Calculated properties

Q: What does MACE-MPA-0 (machine-learned potential) give for a neutral Cu vacancy defect (v_Cu) (site 3 of 3) in trigonal Ti5Cu3Al2 in P3m1 (40-atom host supercell, chemical potentials taken from the elemental phases)?
A: The formation energy is 1.2 eV.

Q: What does r2SCAN+rVV10 give for the (001) surface of tetragonal TiNi4P2 in P4_2/mnm (7.0 Å thick film)?
A: The calculated bandgap is 0.0 eV.

Task: estimate the hybrid DFT (HSE06) result for a neutral F self-interstitial (F_i) in tetragonal Ba2F2BrI in P4mm (24-atom host supercell, chemical potentials taken from the elemental phases) (remark: doubtful: it includes the strain energy of another functional's geometry).
Answer: formation energy -0.9 eV

Task: estimate the DFT-PBEsol result for a slab model of the (110) surface of LaYAgCu (around 8 angstroms thick, outermost silver swapped out for zinc).
Answer: average nearest-neighbor distance 2.931 Å, thickness between the outermost atoms 5.040 Å and distance from a substituted site to the nearest host atom in the film 2.964 Å